InAlO3 in R32, -0.75% biaxial strain in the (11-20) plane by PBE -> calculated band gap 2.4 eV